Within HISS, a slab model of the (100) surface of RuAl8 (parent-cubic {110} orientation, thickness of about 13 Å, with replacement of the outermost aluminum by titanium) is found to have a mean density of states in a window of roughly ±0.2 eV centred on E_F of 0.372 states/eV per atom, a spin polarization ratio near the Fermi energy of -5.78 % and a maximum local spin moment of 1.330 Bohr magnetons.

Within r2SCAN, a neutral barium-on-indium antisite (4-fold site) in tetragonal BaAuIn3 [I4mm, No. 107] (periodic cell with 25 atoms) is found to have a mean outward relaxation of the nearest neighbours around the defect of 0.242 Å and a maximum atomic displacement in the host lattice of 0.473 Å.

The (100) surface of perovskite YGaO3 (8.3 Å thick film) was studied in r2SCAN+D3(BJ)-ATM, where its ionization potential equals 6.44 eV.

monoclinic Hg4ZnCd5S6Te4 [Cm, No. 8] was studied in SevenNet-0 (machine-learned potential), where its incompressibility equals 41 GPa.

Within LDA, a slab model of the (001) surface of Ta4Mo (parent-cubic {100} orientation, thickness of about 8 Å, with replacement of the outermost tantalum by niobium) is found to have a mean density of states in a window of roughly ±0.2 eV centred on E_F of 1.165 states/eV per atom.

Zinc substituting for lithium (site 2 of 2) in tetragonal Li6CoO4 [P42/nmc, No. 137] (1 of 24 replaced) was studied in r2SCAN+rVV10, where its calculated largest gap near E_F equals 1.337 eV and its calculated E_LUMO − E_HOMO equals 1.337 eV.

Within HSE03, hafnium substituting for tantalum in tetragonal Ti2TaSb [P42/mmc, No. 131] (1 of 8 replaced) is found to have a mean density of states in a window of roughly ±0.4 eV centred on E_F of 1.090 states/eV per atom.

A neutral vacancy on the tellurium sublattice (site 3 of 3) in monoclinic Hg4ZnSe2Te3 [Cm, No. 8] (30-atom simulation cell, with respect to the elemental phases) was studied in PBEsol, where its defect formation enthalpy ΔH_f equals 1.59 eV.